Calculated properties

HSE06 predicts that ZrAgYS4 (space group Imma) has a theoretical smallest direct gap of 1.472 eV.

HSE06 gives Sc4In3N7 (space group Immm) a theoretical smallest direct gap of 2.586 eV.